Computed values

Q: What does r2SCAN+rVV10 give for La₃Bi₂Te₃ in No. 129?
A: The bulk modulus is 50 GPa.

Task: estimate the r²SCAN result for CaNd₅P₂S₄ in No. 12.
Answer: bulk modulus 82 GPa

Q: What does r²SCAN give for TbScSe₂ in No. 164?
A: The bulk modulus is 85 GPa.

Task: estimate the r²SCAN result for cubic ZrOS.
Answer: bulk modulus 143 GPa

Task: estimate the PBEsol result for Mn₃BeSi₄ in No. 123.
Answer: bulk modulus 211 GPa

Task: estimate the r²SCAN result for Na₄CdP₂ in No. 9.
Answer: bulk modulus 36 GPa

Task: estimate the r²SCAN result for Hf₃CO₄ in No. 63.
Answer: bulk modulus 192 GPa

Q: What does r2SCAN+rVV10 give for Li₂Te in No. 194?
A: The bulk modulus is 27 GPa.